Simulation summary

Task: estimate the DFT-PBEsol result for AgAlSeS [#9].
Answer: B_0 65 GPa

Q: What does SevenNet-0 (machine-learned potential) give for K3F2Br [#71]?
A: The lowest optical-branch frequency at the BZ center (negative for an imaginary mode) is 49.98 1/cm.

Task: estimate the DFT (LDA) result for Ca2CrMoO8 [#119].
Answer: V/N 13.5 Å3/atom

Task: estimate the rigid-ion Morse (force field) result for ordered Mg0.6Zn0.4O [#166] (under 6 GPa pressure).
Answer: V/N 9.0 Å3/atom

Q: What does DFT-PBEsol give for Ta2Mo3VC3 [P3m1] (on the lattice of Ta2Nb3VC3)?
A: The phonon resistivity ρ_ph perpendicular to c at room temperature is 28.34 uOhm cm, the phonon-limited resistivity along the c axis at room temperature is 37.41 uOhm cm, the electron-phonon mass enhancement parameter λ is 0.412 and the average distance an electron travels between collisions at room temperature is 4.654 nm.

Q: What does PET-MAD-S 1.6 (machine-learned potential) give for Mg4LaGa3 [#123]?
A: The V/N is 22.5 Å3/atom.

Q: What does HSE06+D3(BJ) give for HfZrPt2S8 [#12]?
A: The E_f is -1.20 eV atom⁻¹.

Task: estimate the PET-OMAD-S (machine-learned potential) result for CdHgZn2Se4 [P-42m].
Answer: VRH shear modulus G 20.96 GPa, aggregate Young's modulus Y (VRH) 55.87 GPa, stiffness matrix element C11 71.80 GPa, stiffness matrix element C12 46.57 GPa, stiffness matrix element C13 47.76 GPa and stiffness matrix element C33 74.33 GPa

Q: What does PET-OMAD-S (machine-learned potential) give for Sc4YN5 [#87]?
A: The E_f is -2.02 eV atom⁻¹.

Task: estimate the MACE-MPA-0 (machine-learned potential) result for Ni2In3 [#164] (uniaxial [11-20] strain of -1.6%).
Answer: lowest optical-branch frequency at the BZ center (negative for an imaginary mode) 95.64 1/cm

Q: What does r²SCAN+D3(BJ) give for GaZn2SbSO5 [#1]?
A: The harmonic mean of the directional hole effective masses is 0.962 m_e.

Q: What does r²SCAN-L give for Rb2PbSe2O8 [#166]?
A: The average electron effective mass is 0.66 m_e.

Q: What does BEEF-vdW give for SrNiZnGe2 [I4mm]?
A: The density of states within about 0.2 eV of the Fermi energy is 0.483 states/eV per atom.

Task: estimate the DFT-r2SCAN result for EuPtAgGe2 [#119] (remark: not the ground state).
Answer: speed of sound (shear waves, polycrystal) 1.910 km s⁻¹ and Debye temperature derived from elastic moduli 235.3 K

Q: What does r²SCAN+SOC give for Cu2TlAlSe3S [#1]?
A: The mixing enthalpy with respect to I-4 Cu2TlAlSe4 and I-4 Cu2TlAlS4 is 2.034 meV atom⁻¹.

Q: What does DFT-r2SCAN give for ScGa2N3 [#44]?
A: The V/N is 12.4 Å3/atom.

Q: What does DD-RSH-CAM give for ZnInAlS4 [#82] ((100) biaxial strain, ε = +3%)?
A: The theoretical smallest direct gap is 3.767 eV.

Task: estimate the optB88-vdW result for Li3Te2 [#99].
Answer: E_f -0.82 eV atom⁻¹

Q: What does r²SCAN+rVV10 give for NbFeNiSi2 [#119]?
A: The E_f is -0.42 eV atom⁻¹.

Q: What does Stillinger-Weber (force field) give for CdZn5S4Se2 [#156] (under 0.5 GPa pressure)?
A: The V/N is 21.5 Å3/atom.

Task: estimate the OFR2 result for PbAl2SnO6 [#38].
Answer: average electron effective mass 0.60 m_e

Q: What does PET-OMAD-S (machine-learned potential) give for TiSi5C6 [#156]?
A: The B_0 is 200 GPa.

Q: What does DFT-r2SCAN give for Ca2MgS3 [#9]?
A: The average electron effective mass is 0.35 m_e.

Task: estimate the DFT-PBEsol result for BeZn2STe2 [#186] (+3% biaxial (11-20) strain at constant perpendicular cell length).
Answer: lowest optical-branch frequency at the BZ center (negative for an imaginary mode) 29.90 1/cm